Formula	Functional	Remark	Result
non-crystalline (ZrO$_2$)$_{0.86}$(HfO$_2$)$_{0.14}$	r2SCAN+rVV10	a learned potential made the glass	Born effective charge averaged over Hf atoms 5.11 e; Born effective charge averaged over O atoms -2.58 e; Born effective charge averaged over Zr atoms 5.18 e
non-crystalline Ge$_8$Te$_{27}$Se$_{65}$	r2SCAN+rVV10	a learned potential made the glass	harmonic specific heat at 100 K 0.204 J/g·K; harmonic specific heat at 150 K 0.235 J/g·K; harmonic specific heat at 200 K 0.249 J/g·K; harmonic specific heat at 250 K 0.257 J/g·K; harmonic specific heat at 300 K 0.261 J/g·K; harmonic specific heat at 400 K 0.266 J/g·K